DFT results

r2SCAN+rVV10, against HSE06's band edges gives aluminum replacing carbon (Al_{C}) in C2S2F4 in Pbca (remark: relaxed again to a volume 10% smaller than its try's) a photon energy ħω_max at the maximum of the defect emission band of 2.21 eV and a defect capture barrier Eb (classical) of 1.73 eV. DFT (r2SCAN) gives HfTi3N in Pmn21 a B0 of 144 GPa. the study of adsorption in HSE06+D4 (starting from r2SCAN's structures) predicts that the (010) surface of CaLaCu3 in Cmcm has a hydrogen adsorption energy E_ads at the HSE06-D4 level of -0.52 eV. DFT (r2SCAN) gives WRh3 in P63/mmc a shear modulus μ of 148 GPa and an elastic modulus of 383 GPa. hybrid DFT (HSE06) gives MgZn4Te5 in P3m1 a net spin moment of 0.00 μ_B/atom. r2SCAN+rVV10, against HSE06's band edges predicts that a zinc interstitial defect (Zn_{i}) in As2Te2Se in R-3m (remark: relaxed again to a volume 8% larger than its try's) has a depth of the donor charge transition level from the CBM of 0.49 eV and a deepest defect energy level (above the VBM or below the CBM, whichever is closer) of 0.33 eV. r2SCAN0 predicts that Ca8NiPt7F48 in R-3 has a mass density of 4.73 g/cm3 and an energy above the lowest-energy combination of other phases of 2 meV per atom. HSE06 with spin-orbit coupling where it matters, over all directions gives monoclinic LaTaO4 in P21/c a me* of 1.25 m_0. DFT (r2SCAN) predicts that AgCdInS3 in Cc (spin-unpolarized) has a theoretical smallest valence-to-conduction band separation at the same k-point of 0.77 eV. r2SCAN+D4 gives BiZr4Te3 in Pmmn a V/N of 26.1 Å^3/atom. DFT (r2SCAN) gives niobium(II) oxide in Pm-3m a degree of elongation of the equilibrium particle shape of 1, a flatness of the Wulff construction of 1, a surface area fraction of the dominant form on the equilibrium crystal shape of 65 %, a surface energy weighted by Wulff facet area fractions of 1.815 J/m², a ΔEf (5 nm particle) of -2.029 eV per atom and an ECS sphericity of 0.90. DFT (r2SCAN) predicts that TaNbO4 in I41/a has a mass density of 7.98 g/cm3, an energy above the lowest-energy combination of other phases of 43 meV per atom and a cohesive energy per atom of 7.13 eV per atom.